Simulation summary

Compound	System	Functional	Remark	O 1s binding energy relative to the average for oxygen in the defect-free film [eV]
underdense amorphous InGaZnO4 of density 5.24 g/cm³	O atom (of a hydroxyl; neighbours Zn at 1.97 Å (which has 4 O), In at 2.22 Å (5 O), In at 2.46 Å (3 O); H at 0.975 Å; 0.97 Å from the defect) at interstitial H (charge -1; as a hydroxyl; nearest metals Zn at 2.5 Å, In at 2.5 Å, In at 2.6 Å, Zn at 2.6 Å and In at 3.6 Å)	r2SCAN ΔSCF	a learned potential made the glass; metals trap two of the electrons, and in HSE06 such forms are almost never as stable as charge +1; includes a lasting rearrangement of the glass; without the cell's charged background, about 0.2 eV higher per unit of positive charge	1.08